* Ca2Ni3RuAs4 in P-4m2, #115: HSE06 maximum absolute local magnetic moment on Ni (atomic-sphere integration) 0.61 Bohr magnetons, maximum absolute local magnetic moment on Ru (atomic-sphere integration) 0.26 Bohr magnetons
* NaAgCrBr6 in P312, #149: HSE06 maximum absolute local magnetic moment on Cr (atomic-sphere integration) 2.92 Bohr magnetons, maximum absolute local magnetic moment on Ag (atomic-sphere integration) 0.26 Bohr magnetons, maximum absolute local magnetic moment on Br (atomic-sphere integration) 0.12 Bohr magnetons
* Li3SrCrN3 in R-3: HSE06 maximum absolute local magnetic moment on Cr (atomic-sphere integration) 0.67 Bohr magnetons
* Ag2CuF4 in Cmmm, #65: HSE06 maximum absolute local magnetic moment on Cu (atomic-sphere integration) 0.82 Bohr magnetons
* Na2CeCoF8 in P2/m: HSE06 maximum absolute local magnetic moment on Co (atomic-sphere integration) 2.64 Bohr magnetons
* KPuVCl6 in P-31c, #163: HSE06 maximum absolute local magnetic moment on Pu (atomic-sphere integration) 4.72 Bohr magnetons, maximum absolute local magnetic moment on V (atomic-sphere integration) 2.50 Bohr magnetons
* K3MoF6 in Fm-3m, #225: HSE06 maximum absolute local magnetic moment on Mo (atomic-sphere integration) 1.73 Bohr magnetons
* SrMoF5 in C2/c, #15: HSE06 maximum absolute local magnetic moment on Mo (atomic-sphere integration) 1.69 Bohr magnetons
* TiTaO4 in Cmm2, #35: HSE06 maximum absolute local magnetic moment on Ti (atomic-sphere integration) 0.69 Bohr magnetons
* CaHgF6 in R-3, #148: HSE06 maximum absolute local magnetic moment on Hg (atomic-sphere integration) 0.63 Bohr magnetons, maximum absolute local magnetic moment on F (atomic-sphere integration) 0.23 Bohr magnetons
* BiCu6O8Br in Fm-3m, #225: HSE06 maximum absolute local magnetic moment on Cu (atomic-sphere integration) 0.71 Bohr magnetons
* Ba2YCu4O8 in Cmmm: HSE06 maximum absolute local magnetic moment on Cu (atomic-sphere integration) 0.69 Bohr magnetons
* C6H4CuN6O4 in C2/m: HSE06 maximum absolute local magnetic moment on Cu (atomic-sphere integration) 0.72 Bohr magnetons
* Na2VF5 in C2/c, #15: HSE06 maximum absolute local magnetic moment on V (atomic-sphere integration) 1.53 Bohr magnetons
* MnFeSiO4 in Pnma, #62: HSE06 maximum absolute local magnetic moment on Mn (atomic-sphere integration) 4.26 Bohr magnetons, maximum absolute local magnetic moment on Fe (atomic-sphere integration) 3.47 Bohr magnetons
* RbPdI2Br6 in P1, #1: HSE06 maximum absolute local magnetic moment on Pd (atomic-sphere integration) 0.48 Bohr magnetons, maximum absolute local magnetic moment on Br (atomic-sphere integration) 0.12 Bohr magnetons